Computed values

rev-vdW-DF2 run on the reaction HI* + O* → OH* + I* on Si-terminated HfSi(210) (axes b < c < a) finished: I-H separation at the saddle point for the dissociating bond = 1.68 Å, H-O separation at the saddle point for the nascent bond = 1.77 Å, imaginary frequency of the transition state (magnitude, rigid slab) = 417 cm^-1, net Bader charge on the adsorbate in the activated complex = -1.44 e, change in forward activation energy on including zero-point energy = -0.02 eV